{"formula": "O-assisted acetylacetonate decomposition (acac* + O* → CH3C(O)CHC(CH2)O* + OH*) on Ru(10-15)", "case": "acac: acetylacetonate", "xc": "harmonic transition-state theory on rev-vdW-DF2", "remark": "this method missed its lab check on barriers", "log10 of the forward rate coefficient in s⁻¹ per surface site at 200 °C, for unit coverages of the reactants": -0.7, "log10 of the forward rate coefficient in s⁻¹ per surface site at 300 °C, for unit coverages of the reactants": 1.6, "log10 of the forward rate coefficient in s⁻¹ per surface site at 400 °C, for unit coverages of the reactants": 3.2, "base-10 logarithm of the per-site reverse rate constant in s⁻¹ at 300 °C and unit coverages": 2.3}
{"formula": "amorphous HfO2 with 6.7 OH/nm²", "case": "reaction O-H* + HfCp(NMe2)3 → O-Hf(C5H5)(NMe2)2* + HNMe2 (HfCp(NMe2)3 = (cyclopentadienyl)tris(dimethylamido)hafnium) at a full inhibitor layer of methanethiol (bound by MeSH + OH* → CH3S* + H2O; 3.3 per nm²), less one molecule per cell,, 1.19 nm² cell", "xc": "optB88-vdW//r2SCAN+rVV10", "remark": "not checked against measurements; one patch of a glass that a learned potential made", "TS energy relative to separated reactants [eV]": -1.08, "Ea from the adsorbed state [eV]": 0.37, "ΔETS = ETS(with inhibitor) − ETS(without inhibitor), best site on each surface [eV]": 0.65, "ΔE, separated reactants → separated products [eV]": -1.17}
{"formula": "4H-SiC", "case": "Ni(Si), 4H polytype, charge -2, spin 1, on the hexagonal site of Si, about C3v symmetry, nucleus: C with 3 Si at 1.82 to 1.83 Å and 1 Ni at 2.02 Å, 2.02 Å from the atom with the most spin, mean of 3 alike", "xc": "PBEsol on HSE06 geometries", "isotropic ¹³C hyperfine coupling constant [MHz]": 12.8, "dipolar ¹³C hyperfine coupling constant T (A∥ = a_iso + 2T) [MHz]": 6.82, "Voronoi spin population of the atom [electrons]": 0.155}
{"formula": "clean RuAl(110) surface", "case": "intact adsorbed ZrCl4, coverage 1.00 per nm²", "xc": "r2SCAN on r2SCAN+rVV10 geometries", "work function of the adsorbate-covered surface [eV]": 4.92}
{"formula": "hydrogen interstitial (H_i) in a-In-Ga-Zn-O with In:Ga:Zn = 1:1:4", "case": "156-atom sample no. 5", "xc": "HSE06 (relaxed in HSE06)", "remark": "a learned potential made the glass; the activation energy is too high, to judge by measurements", "minimax barrier for long-range diffusion starting at the lowest-energy site, charge state +1 [eV]": 1.46}
{"formula": "otherwise H-passivated (110) surface of Si", "case": "band of the symmetric Si-H stretch of SiH3 bonded to Si (one mode per cell) at the reacting site before the step SiH3* → SiH* + H2(g) (at two bonded surface atoms (Si-SiH3 and Si-H)), 1.3 nm² cell", "xc": "PBEsol", "d_avg of the bonds involved in the stretching mode [Å]": 1.501}
{"formula": "aqueous oxidation of the Si-Si bond of Si(OSiH3)(SiH3)(OH)-SiH3 (a cluster model of silicon with oxygen) by peracetic acid", "case": "3 further explicit waters, etchant at 1 mol/L, multistep oxidation", "xc": "PBE0-D3(BJ)/SMD//B3LYP-D4", "remark": "this method missed its lab check", "G_rel of the reactant complex (RC) at 25 °C, with the infinitely separated reactants set to zero [kJ/mol]": 18.6, "ΔG(separated reactants → TS1) for Si-O formation with 3 H transfers at 25 °C [kJ/mol]": 66.8, "ΔG(separated reactants → intermediate adduct) at 25 °C [kJ/mol]": 52.8, "G_rel of TS2 (Si–O formation, Si–Si and O–O scission, 2 × H transfer, 25 °C, zero at isolated reactants) [kJ/mol]": 72.5, "product-complex free energy at 25 °C, referenced to the free reactants [kJ/mol]": -508.8}
{"formula": "fluorine adatom layer on the RhAl(110) surface exposing both aluminum and rhodium", "case": "1.01 nm² cell", "xc": "optB88-vdW//rev-vdW-DF2", "remark": "not checked against measurements; the surface itself rearranges; at best metastable in rev-vdW-DF2; may be far too high, as forms that rebuild the surface were set aside", "ΔEf per adsorbate at 13.8 nm^-2 vs. F2(g), mean [eV]": -3.65, "ΔEf per adsorbate at 15.8 nm^-2 vs. F2(g), mean [eV]": -3.57}